DFT results

## As dangling bond (backed by one As, one Ga and one In) with added NH2 near the interface of Al2O3 on As-terminated In0.5Ga0.5As(001), site in In0.5Ga0.5As, distance to interface 2 = 1.3 Å, lower (001) face with As termination, next to Al2O3
HISS results
remark: one site in one model; shallow levels aren't counted; a lower structure may be missing; the passivant also bonds to other atoms; its depth differs with its charge
sole stable charge state within the In0.5Ga0.5As band gap: 0.00 e